PET-MAD-S 1.6 (machine-learned potential) run on hexagonal NbMo₃S₈ (P6̄m2, no. 187) (remark: doubtful: it includes the strain energy of another functional's geometry) finished: E_form = -1.05 eV/atom
GGA-PBEsol run on orthorhombic VW (Cmmm, no. 65), +2% biaxial strain in the (001) plane finished: average volume per atom = 14.7 Å³/atom